α-Al2O3 (space group No. 167), Ge_Al-Ge_Al, charge +1, spin 1/2, about C3 symmetry, nucleus: Al with 6 O at 1.83 to 2.01 Å, 3.7 Å from the atom with the most spin, mean of 3 alike; r²SCAN on HSE06 geometries (remark: this charge is never the stable one; the isotropic part lacks core polarization); isotropic ²⁷Al hyperfine coupling a 5.78 MHz; axial ²⁷Al hyperfine coupling b (A∥ = a + 2b) 0.61 MHz
w-AlN, Ga_Al-Y_Al, charge +1, spin 1/2, about C1 symmetry, nucleus: Al with 4 N at 1.85 to 1.95 Å, 1.95 Å from the atom with the most spin; r²SCAN on HSE06 geometries (remark: the isotropic part lacks core polarization); isotropic ²⁷Al hyperfine coupling a -19.5 MHz; axial ²⁷Al hyperfine coupling b (A∥ = a + 2b) 0.64 MHz